{"compound": "a 6-atom Ru cluster on α-cristobalite SiO2(101) with 4.9 NH2 per nm²", "system": "lowest form found, unreacted with the surface", "method": "r2SCAN+rVV10", "remark": "this method missed its lab check; may include a change of the surface itself; rests on an intact structure that is metastable against reacting with the surface; the surface is metastable, as it has a lower form", "reaction energy for dissociation into adsorbed fragments of 4 and 2 atoms [eV]": 4.40}